DFT results

r2SCAN gives InAlTe2 (110) (I4/mcm) a valence band maximum below the vacuum level of 4.64 eV.

r2SCAN+rVV10 gives HgIn14Se14 (R3) a shear elastic modulus of 13 GPa and an E of 32 GPa.